Computed values

Q: What does Boltzmann equation in r2SCAN+rVV10 give for Mg4Te3S in P-43m?
A: The share of the lattice thermal conductivity that is tunnelling between modes at 300 K by the Boltzmann equation in r2SCAN is 1.37 %, the ratio of the best direction's lattice thermal conductivity to the worst's at 300 K by the Boltzmann equation in r2SCAN is 1.00, the lattice thermal conductivity in its worst direction at 300 K by the Boltzmann equation in r2SCAN is 9.62 W/(m K), the mean width of the phonons, as a share of their frequency, at 300 K by the Boltzmann equation in r2SCAN is 0.89 % and the mean lattice thermal conductivity in r2SCAN with dispersion forces at 300 K is 9.62 W/(m K).

Task: estimate the Boltzmann equation in r2SCAN result for ilmenite-type cadmium titanium oxide.
Answer: share of the lattice thermal conductivity that is tunnelling between modes at 300 K by the Boltzmann equation in r2SCAN 6.77 %, ratio of the best direction's lattice thermal conductivity to the worst's at 300 K by the Boltzmann equation in r2SCAN 1.16, lattice thermal conductivity in its worst direction at 300 K by the Boltzmann equation in r2SCAN 5.57 W/(m K), mean width of the phonons, as a share of their frequency, at 300 K by the Boltzmann equation in r2SCAN 2.88 % and mean lattice thermal conductivity in r2SCAN at 300 K 6.17 W/(m K)

Q: What does Boltzmann equation in r2SCAN give for Ca4Al2Si2O11 in C2?
A: The share of the lattice thermal conductivity that is tunnelling between modes at 300 K by the Boltzmann equation in r2SCAN is 25.80 %, the ratio of the best direction's lattice thermal conductivity to the worst's at 300 K by the Boltzmann equation in r2SCAN is 1.19, the lattice thermal conductivity in its worst direction at 300 K by the Boltzmann equation in r2SCAN is 3.21 W/(m K), the mean width of the phonons, as a share of their frequency, at 300 K by the Boltzmann equation in r2SCAN is 2.89 % and the mean lattice thermal conductivity in r2SCAN at 300 K is 3.49 W/(m K).

Task: estimate the Boltzmann equation in r2SCAN result for SrZn2P2 in P-3m1.
Answer: share of the lattice thermal conductivity that is tunnelling between modes at 300 K by the Boltzmann equation in r2SCAN 1.39 %, ratio of the best direction's lattice thermal conductivity to the worst's at 300 K by the Boltzmann equation in r2SCAN 1.50, lattice thermal conductivity in its worst direction at 300 K by the Boltzmann equation in r2SCAN 5.94 W/(m K), mean width of the phonons, as a share of their frequency, at 300 K by the Boltzmann equation in r2SCAN 2.12 %, mean lattice thermal conductivity at 300 K by the Boltzmann equation in r2SCAN 7.92 W/(m K) and mean lattice thermal conductivity in r2SCAN at 300 K in grains of 20 nm 2.66 W/(m K)

As measured, GaN (P63mc) has a thermal conductivity of 2 W/(cm K), or 200 W/(m K) (wurtzite).
Q: What does Boltzmann equation in r2SCAN give for GaN (gallium(III) nitride)?
A: The share of the lattice thermal conductivity that is tunnelling between modes at 300 K by the Boltzmann equation in r2SCAN is 0.00 %, the ratio of the best direction's lattice thermal conductivity to the worst's at 300 K by the Boltzmann equation in r2SCAN is 1.01, the lattice thermal conductivity in its worst direction at 300 K by the Boltzmann equation in r2SCAN is 229.82 W/(m K), the mean width of the phonons, as a share of their frequency, at 300 K by the Boltzmann equation in r2SCAN is 0.20 % and the mean lattice thermal conductivity in r2SCAN at 300 K is 230.7 W/(m K).

Q: What does Boltzmann equation in r2SCAN give for Sr3Al3NbSi2O14 in P321?
A: The share of the lattice thermal conductivity that is tunnelling between modes at 300 K by the Boltzmann equation in r2SCAN is 19.97 %, the ratio of the best direction's lattice thermal conductivity to the worst's at 300 K by the Boltzmann equation in r2SCAN is 1.58, the lattice thermal conductivity in r2SCAN at 300 K in the worst direction is 2.33 W/(m K), the mean width of the phonons, as a share of their frequency, at 300 K by the Boltzmann equation in r2SCAN is 2.16 % and the mean lattice thermal conductivity at 300 K by the Boltzmann equation in r2SCAN is 2.79 W/(m K).

Q: What does Boltzmann equation in r2SCAN give for Lu2Hf2O7 (lutetium hafnate) in C2/m?
A: The share of the lattice thermal conductivity that is tunnelling between modes at 300 K by the Boltzmann equation in r2SCAN is 8.03 %, the ratio of the best direction's lattice thermal conductivity to the worst's at 300 K by the Boltzmann equation in r2SCAN is 1.17, the lattice thermal conductivity in r2SCAN at 300 K in the worst direction is 3.97 W/(m K), the mean width of the phonons, as a share of their frequency, at 300 K by the Boltzmann equation in r2SCAN is 4.19 % and the mean lattice thermal conductivity at 300 K by the Boltzmann equation in r2SCAN is 4.24 W/(m K).

Q: What does Boltzmann equation in r2SCAN give for monoclinic monocalcium gallate?
A: The share of the lattice thermal conductivity that is tunnelling between modes at 300 K by the Boltzmann equation in r2SCAN is 31.52 %, the ratio of the lattice thermal conductivity in r2SCAN at 300 K in the best direction to that in the worst is 1.16, the lattice thermal conductivity in r2SCAN at 300 K in the worst direction is 2.11 W/(m K), the mean width of the phonons, as a share of their frequency, in r2SCAN at 300 K is 2.7 % and the mean lattice thermal conductivity at 300 K by the Boltzmann equation in r2SCAN is 2.26 W/(m K).

In the lab, Bi1.5Sb0.5Te3 (alloy, R-3m) shows a thermal conductivity of 0.79 W/(m K) (single crystal, in the basal plane, 298 K, lattice part, p-type).
Task: estimate the Boltzmann equation in r2SCAN+rVV10 result for Bi3SbTe6 in R-3m (remark: relaxed again to a volume 9% larger than its try's).
Answer: share of the lattice thermal conductivity that is tunnelling between modes at 300 K by the Boltzmann equation in r2SCAN 15.28 %, ratio of the best direction's lattice thermal conductivity to the worst's at 300 K by the Boltzmann equation in r2SCAN 2.67, lattice thermal conductivity in r2SCAN with dispersion forces at 300 K in the worst direction 0.588 W/(m K), mean width of the phonons, as a share of their frequency, in r2SCAN with dispersion forces at 300 K 2.6 % and mean lattice thermal conductivity at 300 K by the Boltzmann equation in r2SCAN 1.24 W/(m K)

Task: estimate the Boltzmann equation in r2SCAN result for kyawthuite (bismuth antimonate) in C2/c.
Answer: share of the lattice thermal conductivity that is tunnelling between modes at 300 K by the Boltzmann equation in r2SCAN 3.39 %, ratio of the best direction's lattice thermal conductivity to the worst's at 300 K by the Boltzmann equation in r2SCAN 1.74, lattice thermal conductivity in its worst direction at 300 K by the Boltzmann equation in r2SCAN 6.19 W/(m K), mean width of the phonons, as a share of their frequency, at 300 K by the Boltzmann equation in r2SCAN 1.43 % and mean lattice thermal conductivity at 300 K by the Boltzmann equation in r2SCAN 8.02 W/(m K)

Task: estimate the Boltzmann equation in r2SCAN result for LuMoO4 in C2/c.
Answer: share of the lattice thermal conductivity that is tunnelling between modes at 300 K by the Boltzmann equation in r2SCAN 5.46 % and mean width of the phonons, as a share of their frequency, at 300 K by the Boltzmann equation in r2SCAN 2.15 %

Task: estimate the Boltzmann equation in r2SCAN+rVV10 result for HgZn4S5 in R3m.
Answer: share of the lattice thermal conductivity that is tunnelling between modes at 300 K by the Boltzmann equation in r2SCAN 4.75 %, ratio of the best direction's lattice thermal conductivity to the worst's at 300 K by the Boltzmann equation in r2SCAN 4.60, lattice thermal conductivity in its worst direction at 300 K by the Boltzmann equation in r2SCAN 0.86 W/(m K), mean width of the phonons, as a share of their frequency, at 300 K by the Boltzmann equation in r2SCAN 4.12 % and mean lattice thermal conductivity at 300 K by the Boltzmann equation in r2SCAN 2.93 W/(m K)